{"compound": "Ta2MnFe", "space_group": "Fm-3m", "system": "(110) surface, 4.3 Å film", "method": "r²SCAN+SOC", "surface energy [J m-2]": 2.56}
{"compound": "Li2CaAg2P2 (11-20) surface", "space_group": "R-3m", "system": "10.6 Å thick film", "method": "r²SCAN+SOC", "EA [eV]": 3.89}
{"compound": "BaAuO2", "space_group": "P6_3/mmc", "method": "r²SCAN+D3(BJ)", "remark": "doubtful: a missing or small moment may come from starting with too little spin, or none", "density of electronic states g(E) within roughly 0.2 eV on either side of the Fermi level [states/eV per atom]": 1.580}
{"compound": "Ca4Mg (1 1 0) surface", "space_group": "I4/m", "system": "13.6 Å thick film", "method": "HSE06 hybrid DFT", "work function Φ [eV]": 2.84}